Calculated properties

| Formula | Space group | Case | Theory | Result |
|---|---|---|---|---|
| CdZr3N | Cmcm, #63 | - | HSE | volume 18.3 Å³/atom |
| SiH8 | I-4m2, #119 | at 0.5 GPa | LDA | lowest optical phonon at the zone centre (negative if imaginary) 114.1 cm⁻¹ |
| MgZnNa4Si2Se8 | Amm2, #38 | at 1 GPa | HSE | calculated smallest direct gap 2.257 eV |
| Co3PtPd | R3m, #160 | no spin | r²SCAN | density of states within about 0.4 eV of the Fermi level 2.094 states/eV per atom |